crystal & case & functional & remark & isotropic ⁶⁷Zn hyperfine coupling [MHz] & principal ⁶⁷Zn hyperfine value (smallest in size) [MHz] & principal ⁶⁷Zn hyperfine value (middle in size) [MHz] & principal ⁶⁷Zn hyperfine value (largest in size) [MHz] \\
\hline
non-crystalline InGaZnO$_{4}$ formed by cooling at 3 kelvin per picosecond & Zn atom (neighbours O at 1.90, 1.93, 2.02 and 2.09 Å; nearest metal Zn at 2.88 Å; 2.78 Å from the defect) at interstitial H (charge 0; as H on metal; nearest metals Zn at 1.8 Å, Ga at 2.7 Å, Zn at 2.8 Å, Ga at 3.1 Å and Ga at 3.2 Å) & LAK on r2SCAN geometries & a learned potential made the glass; the isotropic part lacks core polarization; this form is never the stable one in HSE06 & -5.4 & -4.6 & -5.6 & -6.0 \\